Calculated properties

Crystal & Symmetry & System & Functional & Result \\
\hline
karrooite (MgTi2O5) & Cmcm & +1% biaxial strain in the (100) plane & PET-OMAD-S (machine-learned potential) & ΔE vs. the undeformed cell 1.793 meV per atom; average in-plane stress (tensile positive) 2.470 GPa \\
Ga6AlP2As5 & R3m & -1% uniaxial strain along [0001] & GFN1-xTB (tight binding) & ΔE vs. the undeformed cell 0.702 meV per atom; axial stress under uniaxial loading (tensile positive) -0.988 GPa \\